crystal & space group & method & result \\
\hline
C8H16Cl6O5Re2 & P-1 & r²SCAN+rVV10 & E_hull 144 meV per atom; cohesive energy (E_coh) 4.27 eV/atom; calculated density 2.92 g/cc; ΔHf (incl. SOC) -0.556 eV/atom \\
Li3Tl3VCl8 & R-3m & r²SCAN+U+rVV10 & E_hull 51 meV per atom; calculated density 4.50 g/cc; ΔHf (incl. SOC) -1.536 eV/atom \\